Computed values

Crystal; Case; Method; Remark; Result
orthorhombic Hf0.5Zr0.5O2(100) film on an amorphous SiO2 substrate; "O vacancy (charge 0; 0.7 Å into the amorphous SiO2 from the interface; nearest its centre are O at 2.1 Å, O at 2.5 Å and Hf at 2.5 Å) in a stack"; PBEsol on HSE06 geometries; "atoms' shifts narrowly missed their lab check; one small model of the interface; the alloy is an ordered stand-in; atoms move off their sites"; "initial-state Zr 3d binding-energy shift caused by the defect (one atom 3.4 Å from the defect's centre) 0.01 eV; initial-state O 1s binding-energy shift caused by the defect (one atom 3.4 Å from the defect's centre, the lower in value of 2 sorts there) -0.23 eV; initial-state O 1s binding-energy shift caused by the defect (one atom 3.4 Å from the defect's centre, the higher in value of 2 sorts there) -0.02 eV; initial-state O 1s binding-energy shift caused by the defect (one atom 3.5 Å from the defect's centre) 0.15 eV"
TiN(001)/m-ZrO2(010)/TiN(001) stack with 5.5 extra O atoms per nm²; "H on O's site (2.0 Å into the monoclinic ZrO2(010) from the electrode's outer plane; nearest its centre are H at 0.0 Å, O at 1.0 Å and O at 1.4 Å) in a stack"; PBEsol on r2SCAN geometries; "atoms' shifts narrowly missed their lab check; one small model of the interface; includes a wider rearrangement of the stack; atoms move off their sites"; "initial-state Zr 3d binding-energy shift caused by the defect (one atom 3.2 Å from the defect's centre) 0.26 eV; initial-state O 1s binding-energy shift caused by the defect (one atom 3.3 Å from the defect's centre) -0.17 eV; initial-state O 1s binding-energy shift caused by the defect (one atom 3.4 Å from the defect's centre) 0.25 eV; initial-state O 1s binding-energy shift caused by the defect (one atom 3.5 Å from the defect's centre) -0.04 eV"